DFT results

## CdTe(110) with a Rh<sub>2</sub>Si overlayer
r2SCAN with HSE06 band edges results
remark: this method failed a lab check: a barrier's change between two contacts on one III–V crystal; this method failed a lab check: a barrier's change between two nitrides or other such compounds on Si or Ge
electron barrier height: 0.23 eV
hole barrier height: 1.01 eV

## AlGaN<sub>2</sub>(000-1) with a Ti<sub>3</sub>Rh<sub>5</sub> overlayer
r2SCAN with HSE06 band edges results
remark: this method failed its lab check
electron barrier height: 1.57 eV
hole barrier height: 2.61 eV

## Fm-3m TiC(100) on P21/c La2SiO5(010)
r2SCAN+rVV10 with HSE06 band edges results
remark: this method failed a lab check: a barrier's change between two metals on one substrate
electron barrier height: 2.62 eV
hole barrier height: 3.62 eV

## BP(001) with a Ba overlayer
r2SCAN with HSE06 band edges results
remark: this method failed a lab check: a barrier's change between two contacts on one III–V crystal; this method failed a lab check: a barrier's change between two nitrides or other such compounds on Si or Ge
electron barrier height: 1.16 eV
hole barrier height: 0.79 eV

## SiGe(110) with a NiGe overlayer
r2SCAN with HSE06 band edges results
electron barrier height: 0.70 eV
hole barrier height: 0.33 eV

## diamond(111) with a V<sub>3</sub>Si overlayer
r2SCAN with HSE06 band edges results
remark: this method failed its lab check
electron barrier height: 3.52 eV
hole barrier height: 1.78 eV

## Si(110) with a Hf<sub>2</sub>Si overlayer, with Sc segregation
r2SCAN with HSE06 band edges results
remark: this method failed its lab check
electron barrier height: 0.22 eV
hole barrier height: 0.90 eV

## Cmcm YGe(010) on Pbam PbZrO3(100)
r2SCAN+rVV10 with HSE06 band edges results
remark: this method failed a lab check: a barrier's change between two metals on one substrate
electron barrier height: 1.34 eV
hole barrier height: 2.19 eV

## AlN(000-1) with a LaRh<sub>3</sub> overlayer
r2SCAN with HSE06 band edges results
remark: this method failed its lab check
electron barrier height: 3.18 eV
hole barrier height: 2.43 eV

## V<sub>2</sub>AlC(10-10) [P6<sub>3</sub>/mmc]/SrSe(100) [Fm-3m] stack
r2SCAN+rVV10 with HSE06 band edges results
remark: this method failed a lab check: a barrier's change between two metals on one substrate
electron barrier height: 0.84 eV
hole barrier height: 2.10 eV

## GaAs(100) with a TaMoN overlayer
r2SCAN with HSE06 band edges results
remark: this method failed its lab check
electron barrier height: 0.56 eV
hole barrier height: 0.66 eV

## TaN(10-11) [P-62m]/SrMoO<sub>4</sub>(001) [I4<sub>1</sub>/a] stack
r2SCAN+rVV10 with HSE06 band edges results
remark: this method failed a lab check: a barrier's change between two metals on one substrate
electron barrier height: 0.81 eV
hole barrier height: 4.37 eV